Simulation summary

When CoMnN4Si2 in P2221 is calculated with DFT-r2SCAN, the formation energy from the elements is -0.9 eV/atom.

We ran DFT-PBE on AlPtTm in P-62m and found that its formation energy from the elements is -1.2 eV/atom.